DFT results

We ran mBEEF on Pt2S2SeTe [P2/m] and found that its DOS within ~0.4 eV of EF is 0.174 states/eV per atom.